Formula  Space group  Method  Mean atomic volume [A^3/atom]
Ni2VSb  P63/mmc, No. 194  r2SCAN  14